formula	space group	theory	mean plasma frequency [eV]
Sc₄FeAl₃	P4/mmm, No. 123	r2SCAN, from the Fermi surface	3.31
NaNi₆Ge₄	P-6m2, No. 187	r2SCAN, from the Fermi surface	3.26
YHf2N3	P-3m1	r2SCAN, from the Fermi surface	6.73
Rh7Sn	Fm-3m	r2SCAN, from the Fermi surface	6.71
L21 Co₂MnGa	-	r2SCAN, from the Fermi surface	3.18
Zr₂W₃Si₄	Pnma, No. 62	r2SCAN, from the Fermi surface	2.64
ScNi₃	Pm-3m, No. 221	r2SCAN, from the Fermi surface	4.06
U₂ScNi₉	R3m, No. 160	r2SCAN, from the Fermi surface	1.05